Zr₃Ru₂NbN₆ (P3m1, trigonal) by vdW-DF3-opt1 (remark: doubtful: it includes the strain energy of another functional's geometry) → formation energy -1.16 eV/atom
In2B3Sb5 (R3m) by PET-MAD-S 1.6 (machine-learned potential) → formation energy 0.35 eV/atom
Zr₆Al₃CN₂ (C2/m, monoclinic) by PET-OMAD-S (machine-learned potential) → formation energy -1.05 eV/atom
BiSbAlS4Cl (Cm) by LDA (remark: doubtful: it includes the strain energy of another functional's geometry) → formation energy -0.80 eV/atom
GaAl₂PSb₂ (P3m1, trigonal) by PET-OMAD-S (machine-learned potential) → formation energy -0.21 eV/atom
KAlTe₂ (C2/c, monoclinic) by LDA (remark: doubtful: it relaxed to a cell whose proportions differ from the given one's by over 8%) → formation energy -0.80 eV/atom
TiHfCN (Pmm2, orthorhombic) by HSE (remark: doubtful: it includes the strain energy of another functional's geometry) → formation energy -0.80 eV/atom
Cr5FeIr2N2 (I4/mmm) by PET-OMat-S (machine-learned potential) → formation energy -0.29 eV/atom
Sr₂AgAs (Fm3̄m, cubic) by GGA-PBEsol → formation energy -0.71 eV/atom
Na₂PbCdCl₆ (R3, rhombohedral) by PBEsol+D3 → formation energy -1.71 eV/atom
Cu₂ZrSe₃ (C2/m, monoclinic) by r²SCAN → formation energy -0.89 eV/atom
Sr₂PtZn (R3m, rhombohedral) by r²SCAN → formation energy -0.65 eV/atom
Lu₂WMo (P4mm, tetragonal) by HSE (remark: doubtful: it includes the strain energy of another functional's geometry) → formation energy 0.20 eV/atom
ScInN₂ (I4₁/amd, tetragonal) by LDA (remark: doubtful: it includes the strain energy of another functional's geometry) → formation energy -1.12 eV/atom
Ba3SrMg2P4 (Cm) by LDA (remark: doubtful: it includes the strain energy of another functional's geometry) → formation energy -1.06 eV/atom
MgAg2SnSe4 (I-42m) by r2SCAN+rVV10 (remark: doubtful: it includes the strain energy of another functional's geometry) → formation energy -0.55 eV/atom